With DFT-r2SCAN, we obtain for SrMg2Zn3 (space group Cmcm) a D_calc of 4.10 g/cm3, an energy relative to competing phases of 32 meV/atom, an E_coh of 1.76 eV per atom and an electronic density of states at the Fermi level N(E_F) of 0.41 per eV per atom.

With DFT (LDA), we obtain for K2ZrGe2O7 (space group No. 15) a D_calc of 4.29 g/cm3 and an energy relative to competing phases of -21 meV/atom.

With DFT-r2SCAN, we obtain for Zn2Ti5N3 (space group No. 166) a D_calc of 5.55 g/cm3, an energy relative to competing phases of 40 meV/atom, an E_coh of 5.36 eV per atom and an electronic density of states at the Fermi level N(E_F) of 0.39 per eV per atom.

Calculations on P2-type sodium cobalt oxide with r²SCAN+rVV10 yield a D_calc of 5.12 g/cm3, an energy relative to competing phases of 14 meV/atom and an E_coh of 4.57 eV per atom.

Calculations on Sc2Hf3Ge4 (space group No. 62) with DFT-r2SCAN yield a D_calc of 8.78 g/cm3, an energy relative to competing phases of 8 meV/atom, an E_coh of 5.56 eV per atom and an electronic density of states at the Fermi level N(E_F) of 0.58 per eV per atom.

With DFT-r2SCAN, we obtain for Sr3MoN4 (space group C2/c) a D_calc of 4.58 g/cm3, an energy relative to competing phases of -67 meV/atom and an E_coh of 4.90 eV per atom.

With DFT-r2SCAN, we obtain for CaLaN4 (space group No. 123) a D_calc of 4.70 g/cm3, an energy relative to competing phases of 59 meV/atom, an E_coh of 4.98 eV per atom and an electronic density of states at the Fermi level N(E_F) of 0.44 per eV per atom.

With DFT-r2SCAN, we obtain for Sc3InS6 (space group C2) a D_calc of 3.36 g/cm3, an energy relative to competing phases of 33 meV/atom and an E_coh of 5.03 eV per atom.

With DFT-r2SCAN, we obtain for NbReSi (space group Ima2) a D_calc of 11.36 g/cm3, an energy relative to competing phases of -74 meV/atom, an E_coh of 6.79 eV per atom and an electronic density of states at the Fermi level N(E_F) of 0.43 per eV per atom.

With DFT-r2SCAN, we obtain for Zn3BeO4 (space group No. 121) a D_calc of 5.42 g/cm3, an energy relative to competing phases of 39 meV/atom and an E_coh of 4.38 eV per atom.

Calculations on CaCdW2O8 (space group I-4) with DFT-r2SCAN yield a D_calc of 7.05 g/cm3, an energy relative to competing phases of 15 meV/atom and an E_coh of 5.95 eV per atom.

When Cr2Te3 (P-31c) is measured, the density is 7 g/cm³. With DFT-r2SCAN, we obtain for chromium(III) telluride (space group No. 163) a D_calc of 6.28 g/cm3, an energy relative to competing phases of -8 meV/atom, an E_coh of 3.22 eV per atom and an electronic density of states at the Fermi level N(E_F) of 0.23 per eV per atom.

Calculations on Zr4CuO2 (space group Cmcm) with DFT-r2SCAN yield a D_calc of 7.21 g/cm3, an energy relative to competing phases of 52 meV/atom, an E_coh of 6.31 eV per atom and an electronic density of states at the Fermi level N(E_F) of 0.45 per eV per atom.

Calculations on MgZn2As2 (space group No. 164) with r²SCAN+rVV10 yield a D_calc of 5.39 g/cm3, an energy relative to competing phases of -29 meV/atom and an E_coh of 2.69 eV per atom.

Calculations on BiScTeO6 (space group P-31c) with DFT-r2SCAN yield a D_calc of 6.53 g/cm3, an energy relative to competing phases of 18 meV/atom and an E_coh of 4.80 eV per atom.

Measurements on Ga3O3(PO4) (R3m) find a density of 4.843 g/cm³ (trigonal, calculated from X-ray cell). Calculations on Ga3O3(PO4) (space group No. 160) with r²SCAN+rVV10 yield a D_calc of 4.85 g/cm3, an energy relative to competing phases of -7 meV/atom and an E_coh of 5.23 eV per atom.

Calculations on Ge3Te4 (space group No. 166) with r²SCAN+rVV10 yield a D_calc of 6.34 g/cm3, an energy relative to competing phases of 29 meV/atom, an E_coh of 3.20 eV per atom and an electronic density of states at the Fermi level N(E_F) of 0.61 per eV per atom.

Calculations on Gd2Ti2O5Te2 (space group No. 139) with DFT-r2SCAN yield a D_calc of 6.06 g/cm3, an energy relative to competing phases of 38 meV/atom and an E_coh of 6.18 eV per atom.

With DFT-r2SCAN, we obtain for Cs3Bi4 (space group No. 71) a D_calc of 5.66 g/cm3, an energy relative to competing phases of 23 meV/atom, an E_coh of 2.03 eV per atom and an electronic density of states at the Fermi level N(E_F) of 0.36 per eV per atom.

Calculations on Zr4ON (space group No. 164) with DFT-r2SCAN yield a D_calc of 6.73 g/cm3, an energy relative to competing phases of 53 meV/atom, an E_coh of 6.70 eV per atom and an electronic density of states at the Fermi level N(E_F) of 0.50 per eV per atom.

With DFT-r2SCAN, we obtain for Mn2AlSi (space group I4/mmm) a D_calc of 5.32 g/cm3, an energy relative to competing phases of 33 meV/atom, an E_coh of 3.99 eV per atom and an electronic density of states at the Fermi level N(E_F) of 0.62 per eV per atom.

As measured, PrN (Fm-3m) has a density of 7.49 g/cm³ (X-ray density). Calculations on rock-salt praseodymium nitride (space group No. 225) with r²SCAN+rVV10 yield a D_calc of 7.32 g/cm3 and an energy relative to competing phases of -249 meV/atom.

With DFT-r2SCAN, we obtain for CuGa2AsTe2 (space group No. 119) a D_calc of 5.74 g/cm3, an energy relative to competing phases of 17 meV/atom and an E_coh of 3.19 eV per atom.

Calculations on Sm4IrTl (space group No. 216) with DFT-r2SCAN yield a D_calc of 9.84 g/cm3, an energy relative to competing phases of 10 meV/atom and an electronic density of states at the Fermi level N(E_F) of 0.69 per eV per atom.

With DFT-r2SCAN, we obtain for Zr3Cu4Si4 (space group No. 71) a D_calc of 6.51 g/cm3, an energy relative to competing phases of -6 meV/atom, an E_coh of 5.29 eV per atom and an electronic density of states at the Fermi level N(E_F) of 0.43 per eV per atom.

With rev-vdW-DF2, we obtain for CsAgCl4 (space group C2/c) a D_calc of 3.54 g/cm3 and an energy relative to competing phases of 44 meV/atom.

With r²SCAN+rVV10, we obtain for LiZr3Te6 (space group P-3m1) a D_calc of 6.11 g/cm3, an energy relative to competing phases of 11 meV/atom, an E_coh of 4.55 eV per atom and an electronic density of states at the Fermi level N(E_F) of 0.34 per eV per atom.

Experimentally, SrO (Fm-3m) has a density of 5.1 g/cm³ (rock-salt) and a cohesive energy of 5.205 eV per atom. Calculations on rock-salt strontium oxide with DFT-r2SCAN yield a D_calc of 5.01 g/cm3, an energy relative to competing phases of -830 meV/atom and an E_coh of 5.29 eV per atom.

Calculations on La3InTe6 (space group No. 58) with r²SCAN+rVV10 yield a D_calc of 6.51 g/cm3, an energy relative to competing phases of 9 meV/atom and an E_coh of 4.55 eV per atom.

Calculations on Pu6In2C (space group No. 225) with DFT-r2SCAN yield a D_calc of 12.52 g/cm3, an energy relative to competing phases of -36 meV/atom, an E_coh of 3.98 eV per atom and an electronic density of states at the Fermi level N(E_F) of 0.71 per eV per atom.

Calculations on Ba2In2Bi3 (space group Cmcm) with DFT-r2SCAN yield a D_calc of 7.29 g/cm3, an energy relative to competing phases of 77 meV/atom, an E_coh of 2.89 eV per atom and an electronic density of states at the Fermi level N(E_F) of 0.41 per eV per atom.

Calculations on lithium orthotitanate (space group No. 63) with r²SCAN+rVV10 yield a D_calc of 2.64 g/cm3, an energy relative to competing phases of 4 meV/atom and an E_coh of 5.14 eV per atom.